Simulation summary

P4/nmm SnO(001) on R-3m YOF(0001)
functional: r2SCAN+rVV10 with HSE06 band edges
valence offset (film less substrate): 3.31 eV
conduction offset (film less substrate): -3.10 eV

tungsten disilicide/indium arsenide (100) Schottky contact
functional: r2SCAN with HSE06 band edges
remark: this method failed a lab check: a barrier's change between two contacts on one III–V crystal; this method failed a lab check: a barrier's change between two nitrides or other such compounds on Si or Ge
electron barrier: -0.28 eV
hole barrier: 0.53 eV

Pca21 ZrO2(100) on Fm-3m TaC(100)
functional: r2SCAN+rVV10
remark: an idealized interface; this method failed its lab check
inverse interface capacitance with relaxed ions: 0.1 m²/F
added equivalent oxide thickness with relaxed ions: 0.0 Å

BiRu/amorphous alumina interface
functional: r2SCAN meta-GGA
remark: a learned potential made the glass; this method failed a lab check: effective work function on HfO₂
effective work function: 4.244 eV

film of chromium monoboride (021) [Cmcm] on zinc metatitanate (01-15) [R-3]
functional: r2SCAN+rVV10
remark: this method failed a lab check: work of separation
work of separation: 3.03 J/m²

Y0.5Bi0.5AlO3/BiAlO3 heterojunction, strained to BiAlO3 (001)
functional: a dielectric-dependent hybrid + SOC
remark: this method failed a lab check: barrier for electrons
electron barrier from the first layer into the second: -1.178 eV

HfNi2Ga on Si(001)
functional: r2SCAN meta-GGA
interface energy: 0.35 J/m²

ML germanium selenide/titanium(0001)
functional: r2SCAN+rVV10 with HSE06 band edges
remark: the sheet didn't stay whole; this method failed a lab check: a barrier's change between two contacts, against spectra
electron barrier: 1.127 eV
hole barrier: 0.743 eV